Simulation summary

NbAl5 (space group P6_322)
functional: r2SCAN
near-Fermi-level density of states (DOS, window half-width ≈ 0.4 eV): 0.530 states/eV per atom

BaRuIrGe2 (space group F222)
functional: r2SCAN
near-Fermi-level density of states (DOS, window half-width ≈ 0.4 eV): 0.388 states/eV per atom

Zr6PtBiSb (space group P-6)
functional: OFR2
near-Fermi-level density of states (DOS, window half-width ≈ 0.4 eV): 0.719 states/eV per atom
mixing energy relative to Zr6PtSb2 and Zr6PtBi2 in the P-62m structure: -0.916 meV per atom

SrInBi2 (space group C2/m)
functional: HSE06
near-Fermi-level density of states (DOS, window half-width ≈ 0.4 eV): 0.396 states/eV per atom

PbSi7C2Ge6 (space group Imm2), +1.6% uniaxial strain along [001], other dimensions held
functional: HSE06
near-Fermi-level density of states (DOS, window half-width ≈ 0.4 eV): 0.152 states/eV per atom

ScNi2In (space group Immm)
functional: HISS
near-Fermi-level density of states (DOS, window half-width ≈ 0.4 eV): 0.427 states/eV per atom

NbW3 (space group Pm-3n)
functional: HISS
near-Fermi-level density of states (DOS, window half-width ≈ 0.4 eV): 0.550 states/eV per atom
ω_max(Γ) of the simulation cell: 267.5 cm⁻¹
mixing energy relative to W and Nb in the Pm-3n structure: 85.91 meV per atom

TiCrRu2Ir4 (space group P4/mmm)
functional: revTPSS
near-Fermi-level density of states (DOS, window half-width ≈ 0.4 eV): 0.839 states/eV per atom

W2Ru6AlGa3 (space group I4mm)
functional: SCAN+rVV10
near-Fermi-level density of states (DOS, window half-width ≈ 0.4 eV): 0.516 states/eV per atom

AuCaBi (space group F-43m)
functional: vdW-DF-cx
near-Fermi-level density of states (DOS, window half-width ≈ 0.4 eV): 0.131 states/eV per atom

Ti2CuAl2 (space group I4mm)
functional: AM05
near-Fermi-level density of states (DOS, window half-width ≈ 0.4 eV): 0.724 states/eV per atom

La5YAu4Zn2 (space group I4mm)
functional: r2SCAN
near-Fermi-level density of states (DOS, window half-width ≈ 0.4 eV): 0.805 states/eV per atom
ω_max(Γ) of the simulation cell: 144.3 cm⁻¹
mixing energy relative to Y3Au2Zn and La3Au2Zn in the P4/mmm structure: 6.995 meV per atom

Ti2Ni3Pd3 (space group C222)
functional: LAK
near-Fermi-level density of states (DOS, window half-width ≈ 0.4 eV): 0.868 states/eV per atom

TiMoGeC3 (space group P3m1), on the lattice of TiMoSiC3
functional: PBEsol
near-Fermi-level density of states (DOS, window half-width ≈ 0.4 eV): 0.179 states/eV per atom

HfZrSn2Se4Te4 (space group C2/m)
functional: optB86b-vdW
near-Fermi-level density of states (DOS, window half-width ≈ 0.4 eV): 0.216 states/eV per atom

TiCrN (space group P4/nmm)
functional: PBEsol
near-Fermi-level density of states (DOS, window half-width ≈ 0.4 eV): 0.544 states/eV per atom

HfNb2O4 (space group I4_1/amd)
functional: rVV10
near-Fermi-level density of states (DOS, window half-width ≈ 0.4 eV): 0.305 states/eV per atom

Hf2Zr3MoN6 (space group P-62m)
functional: r2SCAN
near-Fermi-level density of states (DOS, window half-width ≈ 0.4 eV): 0.354 states/eV per atom

La4ZrPb3O4 (space group I4mm)
functional: BLYP
near-Fermi-level density of states (DOS, window half-width ≈ 0.4 eV): 0.424 states/eV per atom

ScAgAl (space group Amm2)
functional: rVV10
near-Fermi-level density of states (DOS, window half-width ≈ 0.4 eV): 0.710 states/eV per atom

Sc3PtCu2 (space group P2/m)
functional: PBEsol
near-Fermi-level density of states (DOS, window half-width ≈ 0.4 eV): 0.709 states/eV per atom
ω_max(Γ) of the simulation cell: 253.0 cm⁻¹

Pd9InSn2 (space group P-3m1)
functional: LDA
near-Fermi-level density of states (DOS, window half-width ≈ 0.4 eV): 0.642 states/eV per atom

Y6In2GaP3 (space group C2/m)
functional: N12
near-Fermi-level density of states (DOS, window half-width ≈ 0.4 eV): 0.494 states/eV per atom
mixing energy relative to Y2InP and Y2GaP in the R-3m structure: 12.38 meV per atom

VAg4 (space group Fmmm)
functional: BEEF-vdW
remark: doubtful: a missing or small moment may come from starting with too little spin, or none
near-Fermi-level density of states (DOS, window half-width ≈ 0.4 eV): 0.812 states/eV per atom